Simulation summary

the aqueous reaction HOCl + GeH2(GeH3)2 → HCl + GeH(OH)(GeH3)2, undissociated molecules at 1 mol/L in pure water, no explicit solvent
functional: r2SCAN-D4/SMD//B3LYP-D4
remark: checked against only a few measurements
reaction Gibbs energy Δ_rG at 25 °C: -266.4 kJ/mol

HF + SiF3(CH2SiH3) reaction yielding SiH3(CH3) + SiF4 in water, un-ionized molecules at 1 M in pure water, without explicit solvation
functional: ωB97M-V/C-PCM//B3LYP-D4
remark: checked against only a few measurements
reaction Gibbs energy Δ_rG at 25 °C: -98.2 kJ/mol

CH3C(O)OOH + SiH2(OH)(SiH2F) reaction yielding CH3COOH + SiH2(OH)(OSiH2F) in water, un-ionized molecules at 1 M in pure water, without explicit solvation
functional: PBE0-D3(BJ)/SMD//B3LYP-D4
remark: checked against only a few measurements
reaction Gibbs energy Δ_rG at 25 °C: -545.5 kJ/mol

H2O + GeH(OH)(SiH3)2 reaction yielding GeH(OH)2(SiH3) + SiH4 in water, un-ionized molecules at 1 M in pure water, without explicit solvation
functional: r2SCAN-D4/SMD//B3LYP-D4
remark: checked against only a few measurements
reaction Gibbs energy Δ_rG at 25 °C: -27.5 kJ/mol

CH3C(O)OOH + SiH(SiH3)(OSiH3)2 reaction yielding CH3COOH + Si(OH)(SiH3)(OSiH3)2 in water, un-ionized molecules at 1 M in pure water, without explicit solvation
functional: DLPNO-CCSD(T)/CBS//B3LYP-D4 plus ωB97M-V/SMD solvation
remark: checked against only a few measurements
reaction Gibbs energy Δ_rG at 25 °C: -461.1 kJ/mol

H2O2 + SiH(OH)(GeH3)(SiH3) reaction yielding H2O + Si(OH)2(GeH3)(SiH3) in water, un-ionized molecules at 1 M in pure water, without explicit solvation
functional: ωB97M-V/C-PCM//B3LYP-D4
remark: checked against only a few measurements
reaction Gibbs energy Δ_rG at 25 °C: -430.5 kJ/mol

Sb(OH)2(OSb(OH)2) + H2O → 2 Sb(OH)3 in water, un-ionized molecules at 1 M in pure water, without explicit solvation
functional: ωB97M-V/SMD//B3LYP-D4
remark: checked against only a few measurements
reaction Gibbs energy Δ_rG at 25 °C: -3.6 kJ/mol
change in electronic energy on reaction: 27.9 kJ/mol

the aqueous reaction H3PO4 + As(OH)2(OAs(OH)2) → P(O)(OH)2(OAs(OH)2) + As(OH)3, undissociated molecules at 1 mol/L in pure water, no explicit solvent
functional: LC-ωPBE-D3(BJ)/SMD//B3LYP-D4
remark: checked against only a few measurements
reaction Gibbs energy Δ_rG at 25 °C: -12.5 kJ/mol

the aqueous reaction H2O2 + SiH(SiH3)3 → SiH(OOH)(SiH3)2 + SiH4, undissociated molecules at 1 mol/L in pure water, no explicit solvent
functional: ωB97M-V/SMD//B3LYP-D4
remark: checked against only a few measurements
reaction Gibbs energy Δ_rG at 25 °C: -46.1 kJ/mol
change in electronic energy on reaction: -39.9 kJ/mol

HF + GeH(OH)(SiH3)2 reaction yielding GeHF(OH)(SiH3) + SiH4 in water, un-ionized molecules at 1 M in pure water, without explicit solvation
functional: PBE0-D3(BJ)/SMD//B3LYP-D4
remark: checked against only a few measurements; the continuum hydrates HF too weakly
reaction Gibbs energy Δ_rG at 25 °C: -48.3 kJ/mol

the aqueous reaction CH3COOH + Ga(OH)2(OGa(OH)2(H2O))(H2O) → Ga(OH)2(OC(O)(CH3))(H2O) + Ga(OH)3(H2O), undissociated molecules at 1 mol/L in pure water, no explicit solvent
functional: DLPNO-CCSD(T)/CBS//B3LYP-D4 plus ωB97M-V/SMD solvation
remark: checked against only a few measurements
reaction Gibbs energy Δ_rG at 25 °C: 22.4 kJ/mol

HF + Si(OH)(SiH3)2(SnH3) reaction yielding SiF(OH)(SiH3)(SnH3) + SiH4 in water, un-ionized molecules at 1 M in pure water, without explicit solvation
functional: DLPNO-CCSD(T)/CBS//B3LYP-D4 plus ωB97M-V/SMD solvation
remark: checked against only a few measurements; the continuum hydrates HF too weakly
reaction Gibbs energy Δ_rG at 25 °C: -123.6 kJ/mol